First-principles data

According to r2SCAN, PtRh in No. 123 has a c-axis resistivity–mean free path product of 3.232 10⁻¹⁶ Ω m².